DFT results

| compound | space group | case | method | remark | result |
|---|---|---|---|---|---|
| ZrRhAl₅ | P4/mmm | - | PET-OMAD-S (machine-learned potential) | - | bulk modulus 110 GPa |
| KSmSe₂ | R3̄m | under 1 GPa pressure | HSE06 | - | density of states within about 0.2 eV of the Fermi level 0.733 states/eV per atom; spin polarisation near the Fermi level 99.04 %; largest spin moment on one atom 5.385 μB |
| BeHg₂TeSe₂ | Cmc2₁ | - | optPBE-vdW | doubtful: the gap is so narrow that the bands may be inverted | mean electron mass 0.04 electron masses |
| TiVGe | I4/mmm | -0.5% axial strain in the [100] direction | r2SCAN | - | lowest optical phonon at the zone centre (negative if imaginary) 133.9 cm⁻¹ |
| Mg₃CdO₄ | Cmmm | under 15 GPa pressure | r2SCAN | without LO-TO splitting | top optical phonon 658 cm⁻¹ |
| SrPdNiZn | R3m | - | BEEF-vdW | - | energy of formation -0.34 eV per atom |
| Hf₅TiIn₂ | C222 | - | PBEsol | - | volume 20.5 Å³ per atom |
| V₅Ge | Cmmm | - | revTPSS | doubtful: it includes the strain energy of another functional's geometry | energy of formation -0.24 eV per atom |
| InGa3P3As | Amm2 | +0.5% uniaxial strain along [001] | GFN1-xTB (tight binding) | - | volume 23.4 Å³ per atom |
| HfTiSe₄ | C2/m | at the lattice parameters of HfSnSe₄ | rVV10 | - | lowest optical phonon at the zone centre (negative if imaginary) -91.29 cm⁻¹ |
| InGaBi₂S₂ | Cm | - | BEEF-vdW | - | energy of mixing from InBiS and GaBiS in the C2/m structure 4.703 meV/atom |
| Y₂GeS | R3̄m | - | PBEsol | - | elastic Debye temperature 336.8 K |